First-principles data

a-Al2O3/(-201) β-Ga2O3 heterostructure, O vacancy with added 2 H (charge +2; 0.6 Å into the amorphous Al2O3 from the interface; nearest its centre are H at 0.8 Å, H at 1.5 Å and Al at 2.1 Å) in a stack | PBEsol on HSE06 geometries (remark: atoms' shifts narrowly missed their lab check; one small model of the interface; the glass has partly ordered; atoms move off their sites) | initial-state O 1s BE with the defect minus that without it, for one atom 4.2 Å from the defect center: 0.41 eV
W(001)/orthorhombic Hf0.5Zr0.5O2/W(001) stack with 6.0 extra O atoms per nm², O vacancy (1.4 Å outside the electrode's outer plane that the polarization points away from; nearest its centre are O at 0.1 Å, W at 2.1 Å and Hf at 2.1 Å) in a stack | PBEsol on r²SCAN geometries (remark: atoms' shifts narrowly missed their lab check; one small model of the interface; the stack has a lower, rebuilt form; atoms move off their sites; the defect has rebonded away from its first site) | defect-induced ΔE_B(O 1s) (initial state, one atom 3.5 Å from the defect center, higher of 2 distinct values there): 0.09 eV | initial-state O 1s BE with the defect minus that without it, for one atom 3.7 Å from the defect center: -0.01 eV
amorphous Al2O3 film on amorphous InGaZnO4, O vacancy with added H (charge +3; 1.6 Å into the amorphous InGaZnO4 from the interface; nearest its centre are H at 0.0 Å, O at 1.0 Å and Zn at 2.5 Å) in a stack | PBEsol on HSE06 geometries (remark: atoms' shifts narrowly missed their lab check; one small model of the interface; includes a wider rearrangement of the stack; an unsure alignment; atoms move off their sites; the passivant doesn't stay bonded at the defect) | defect-induced chemical shift of the oxygen 1s binding energy (initial state, one atom, lower-valued of 2 environments at 2.9 Å from the defect centre): 0.37 eV | defect-induced ΔE_B(O 1s) (initial state, one atom 2.9 Å from the defect center, higher of 2 distinct values there): 0.60 eV | initial-state Ga 2p BE with the defect minus that without it, for one atom 3.1 Å from the defect center: 0.25 eV | defect-induced chemical shift of the oxygen 1s binding energy (initial state, one atom, lower-valued of 2 environments at 3.2 Å from the defect centre): 0.48 eV | defect-induced ΔE_B(O 1s) (initial state, one atom 3.2 Å from the defect center, higher of 2 distinct values there): 0.56 eV | initial-state Al 2p BE with the defect minus that without it, for one atom 3.3 Å from the defect center: 0.52 eV
amorphous ZrO2 on amorphous Al2O3, O vacancy (charge 0; 0.5 Å into the amorphous Al2O3 from the interface; nearest its centre are Al at 1.6 Å, Zr at 1.8 Å and O at 2.2 Å) in a stack | PBEsol on HSE06 geometries (remark: atoms' shifts narrowly missed their lab check; one small model of the interface) | initial-state O 1s BE with the defect minus that without it, for one atom 2.8 Å from the defect center: 0.04 eV | initial-state O 1s BE with the defect minus that without it, for one atom 3.0 Å from the defect center: -0.17 eV | initial-state O 1s BE with the defect minus that without it, for one atom 3.1 Å from the defect center: 0.06 eV | defect-induced chemical shift of the oxygen 1s binding energy (initial state, one atom, lower-valued of 2 environments at 3.2 Å from the defect centre): -0.03 eV | defect-induced ΔE_B(O 1s) (initial state, one atom 3.2 Å from the defect center, higher of 2 distinct values there): 0.14 eV | initial-state O 1s BE with the defect minus that without it, for one atom 3.3 Å from the defect center: -0.24 eV
amorphous Hf0.5Zr0.5O2 film on amorphous SiO2, interstitial H (charge +2; spin moment 1 μB; 5.0 Å into the amorphous Hf0.5Zr0.5O2 from the interface; nearest its centre are H at 0.0 Å, O at 1.0 Å and O at 2.1 Å) in a stack | PBEsol on HSE06 geometries (remark: atoms' shifts narrowly missed their lab check; one small model of the interface) | initial-state O 1s BE with the defect minus that without it, for one atom 3.3 Å from the defect center: 0.24 eV | initial-state Hf 4f BE with the defect minus that without it, for one atom 3.3 Å from the defect center: 0.32 eV | initial-state O 1s BE with the defect minus that without it, for one atom 3.4 Å from the defect center: 0.31 eV | initial-state Hf 4f BE with the defect minus that without it, for one atom 3.5 Å from the defect center: 0.19 eV
a-HfO2/1L-WSe2 heterostructure, interstitial H (charge -1; 6.6 Å into the amorphous HfO2 from the interface; nearest its centre are H at 0.0 Å, Hf at 1.9 Å and Hf at 2.0 Å) in a stack | PBEsol on HSE06+D3(BJ) geometries (remark: atoms' shifts narrowly missed their lab check; one small model of the interface; includes a wider rearrangement of the stack) | defect-induced ΔE_B(O 1s) (initial state, one atom 2.7 Å from the defect center, higher of 2 distinct values there): 0.02 eV | initial-state Hf 4f BE with the defect minus that without it, for one atom 2.7 Å from the defect center: -0.03 eV | initial-state O 1s BE with the defect minus that without it, for one atom 2.8 Å from the defect center: -0.12 eV | initial-state Hf 4f BE with the defect minus that without it, for one atom 3.2 Å from the defect center: -0.09 eV | initial-state Hf 4f BE with the defect minus that without it, for one atom 3.5 Å from the defect center: -0.25 eV | initial-state Hf 4f BE with the defect minus that without it, for one atom 3.6 Å from the defect center: -0.08 eV
amorphous SiO2 film on amorphous InGaZnO4, interstitial O (charge 0; 1.6 Å into the amorphous SiO2 from the interface; nearest its centre are O at 0.0 Å, O at 1.4 Å and Si at 1.7 Å) in a stack | PBEsol on HSE06 geometries (remark: atoms' shifts narrowly missed their lab check; one small model of the interface) | defect-induced ΔE_B(O 1s) (initial state, one atom 2.7 Å from the defect center, higher of 2 distinct values there): 0.13 eV | initial-state O 1s BE with the defect minus that without it, for one atom 2.8 Å from the defect center: 0.18 eV | initial-state Si 2p BE with the defect minus that without it, for one atom 3.1 Å from the defect center: 0.00 eV | initial-state O 1s BE with the defect minus that without it, for one atom 3.2 Å from the defect center: 0.06 eV | initial-state O 1s BE with the defect minus that without it, for one atom 3.3 Å from the defect center: 0.00 eV | initial-state Si 2p BE with the defect minus that without it, for one atom 3.5 Å from the defect center: -0.04 eV
SiO2/4H-SiC(11-20), O vacancy (charge +2; 0.6 Å into the amorphous SiO2 from the interface; nearest its centre are Si at 1.9 Å, O at 2.1 Å and Si at 2.2 Å) in a stack | PBEsol on HSE06 geometries (remark: atoms' shifts narrowly missed their lab check; one small model of the interface) | initial-state O 1s BE with the defect minus that without it, for one atom 3.4 Å from the defect center: 0.84 eV | initial-state Si 2p BE with the defect minus that without it, for one atom 3.4 Å from the defect center: 1.04 eV | initial-state O 1s BE with the defect minus that without it, for one atom 3.5 Å from the defect center: 0.93 eV | initial-state Si 2p BE with the defect minus that without it, for one atom 3.6 Å from the defect center: 0.96 eV | initial-state O 1s BE with the defect minus that without it, for one atom 3.6 Å from the defect center: 0.80 eV